Simulation summary

C$_{18}$H$_{12}$F$_4$N$_2$S$_2$ (P2$_1$/c, monoclinic) by r²SCAN+rVV10 => mean atoms-in-molecules (AIM) basin volume for C 9.7 Å³, mean atoms-in-molecules (AIM) basin volume for H 6.4 Å³, mean atoms-in-molecules (AIM) basin volume for N 16.1 Å³, mean atoms-in-molecules (AIM) basin volume for S 25.5 Å³, mean atoms-in-molecules (AIM) basin volume for F 14.7 Å³
Sn$_2$CdO$_2$Br$_2$ (C2/m, monoclinic) by r²SCAN+rVV10 => atomic volume 22 Å³/atom